r²SCAN+rVV10 predicts that Ta2MoTe2S4 [P3m1] has a nearest-neighbour Ta–S distance of 2.48 Å and a nearest-neighbour Mo–Te distance of 2.70 Å.
DFT-r2SCAN gives SnAgMg₂ [No. 123] a nearest-neighbour Mg–Ag distance of 3.05 Å and a nearest-neighbour Mg–Sn distance of 3.05 Å.
DFT-r2SCAN predicts that Y₄HoN₅ [No. 139] has a nearest-neighbour Ho–N distance of 2.43 Å and a nearest-neighbour Y–N distance of 2.43 Å.
DFT-r2SCAN predicts that AlCuPtSc [No. 216] has a nearest-neighbour Pt–Al distance of 2.71 Å, a nearest-neighbour Sc–Cu distance of 2.71 Å and a nearest-neighbour Sc–Pt distance of 2.71 Å.
DFT-r2SCAN gives NiAu3 [I4/mmm] a nearest-neighbour Ni–Au distance of 2.80 Å and a closest Au–Au contact distance of 2.81 Å.
r²SCAN+U+rVV10 gives VFrOCl₄ [No. 5] a nearest-neighbour V–O distance of 1.57 Å, a nearest-neighbour V–Cl distance of 2.25 Å and a nearest-neighbour Fr–O distance of 3.54 Å.
r²SCAN+U+rVV10 predicts that RbSrMnCl5 [C2/c] has a nearest-neighbour Mn–Cl distance of 2.37 Å, a nearest-neighbour Sr–Cl distance of 2.77 Å and a nearest-neighbour Rb–Cl distance of 3.15 Å.
DFT-r2SCAN gives TiErSi [No. 129] a nearest-neighbour Ti–Si distance of 2.70 Å and a nearest-neighbour Er–Si distance of 2.94 Å.
DFT-r2SCAN gives Zr3Si [I4/mmm] a nearest-neighbour Zr–Si distance of 2.96 Å and a closest Zr–Zr contact distance of 2.96 Å.
DFT-r2SCAN predicts that Tl₃Na₉K [No. 12] has a nearest-neighbour Na–Tl distance of 3.25 Å, a closest Na–Na contact distance of 3.38 Å and a nearest-neighbour K–Na distance of 3.96 Å.
DFT-r2SCAN predicts that BaPd [Cmcm] has a closest Pd–Pd contact distance of 2.85 Å and a nearest-neighbour Ba–Pd distance of 3.30 Å.
r²SCAN+rVV10 predicts that Cs3SbS4 [Pnma] has a nearest-neighbour Sb–S distance of 2.34 Å and a nearest-neighbour Cs–S distance of 3.38 Å.
r²SCAN+U gives Cr₂InFeO₈ [No. 12] a nearest-neighbour Cr–O distance of 1.65 Å, a nearest-neighbour Fe–O distance of 1.94 Å and a nearest-neighbour In–O distance of 2.13 Å.
r²SCAN+rVV10 predicts that Bi₂MgCa₂ [No. 36] has a nearest-neighbour Mg–Bi distance of 2.85 Å and a nearest-neighbour Ca–Bi distance of 3.20 Å.
r²SCAN+rVV10 predicts that C₆H₁₆Cl₂N₁₂O [No. 36] has a nearest-neighbour H–O distance of 0.98 Å, a nearest-neighbour H–N distance of 1.01 Å, a nearest-neighbour C–N distance of 1.32 Å and a nearest-neighbour H–Cl distance of 2.21 Å.
DFT-r2SCAN predicts that La2ZnIn3 [Cm] has a nearest-neighbour Zn–In distance of 2.77 Å, a closest In–In contact distance of 2.91 Å and a nearest-neighbour La–In distance of 3.33 Å.